orthorhombic Ba2PbV6O18 in C222, No. 21
functional: MS2
remark: doubtful: it includes the strain energy of another functional's geometry
ΔH_mix relative to BaV2O6 (C222) and PbV2O6 (C222): 4.336 meV per atom